First-principles data

ωB97M-V//r2SCAN+rVV10 predicts that (cyclopentadienyl)tris(dimethylamido)hafnium adsorbed on a full inhibitor layer of butanethiol (bound by BuSH + OH* → C4H9S* + H2O; 3.3 per nm²), less one molecule per cell, on a-HfO₂ with a surface OH coverage of 6.7 per nm² (cell footprint 1.19 nm²) (remark: not checked against measurements; one patch of a glass that a learned potential made) has a molecular adsorption energy (negative if bound) of -0.90 eV.